DFT results

Compound, Space group, Case, Functional, Result
MoPtNi intermetallic, Imm2, -, PET-OMat-S (machine-learned potential), lowest q = 0 optical phonon frequency ν_opt (minus sign if imaginary) 130.0 cm⁻¹
ZrNb₂MoN₄ (zirconium niobium molybdenum nitride), P2/m, -, MACE-MPA-0 (machine-learned potential), lowest q = 0 optical phonon frequency ν_opt (minus sign if imaginary) 20.29 cm⁻¹
ordered Sc₀.₅Al₀.₅N, P3m1, -, PET-MAD-S 1.6 (machine-learned potential), lowest q = 0 optical phonon frequency ν_opt (minus sign if imaginary) 111.4 cm⁻¹
YAlN₂ (yttrium aluminum nitride), R3̄m, -, LDA, lowest q = 0 optical phonon frequency ν_opt (minus sign if imaginary) 175.4 cm⁻¹
Cd₂Ag₃In₃ intermetallic, P6̄m2, -, PET-MAD-S 1.6 (machine-learned potential), lowest q = 0 optical phonon frequency ν_opt (minus sign if imaginary) 37.26 cm⁻¹
ordered CuGa₀.₅Al₀.₅O₂, P3̄m1, -, PBE, lowest q = 0 optical phonon frequency ν_opt (minus sign if imaginary) 62.45 cm⁻¹; direction-averaged optical dielectric constant 5.642
rocksalt tungsten carbide, -, -1.5% biaxial strain in the (110) plane, MACE-MPA-0 (machine-learned potential), lowest q = 0 optical phonon frequency ν_opt (minus sign if imaginary) -173.8 cm⁻¹
SbSe₃, P4/mmm, +1.8% shear strain between [001] and [100], r2SCAN, lowest q = 0 optical phonon frequency ν_opt (minus sign if imaginary) 42.78 cm⁻¹
Na₂PbO₂ (sodium plumbite), C2/c, -, PBE, lowest q = 0 optical phonon frequency ν_opt (minus sign if imaginary) -82.35 cm⁻¹; direction-averaged optical dielectric constant 4.201; directionally averaged long-wavelength refractive index 2.050
HgZnSeTe, P3m1, +1.5% biaxial strain in the (11-20) plane, Stillinger-Weber (force field), lowest q = 0 optical phonon frequency ν_opt (minus sign if imaginary) 55.84 cm⁻¹
CdSiN2, R3m, -, PBE, lowest q = 0 optical phonon frequency ν_opt (minus sign if imaginary) 117.5 cm⁻¹
ordered AlP₀.₂₅As₀.₂₅Sb₀.₅, I4̄, -, MACE-MPA-0 (machine-learned potential), lowest q = 0 optical phonon frequency ν_opt (minus sign if imaginary) 82.51 cm⁻¹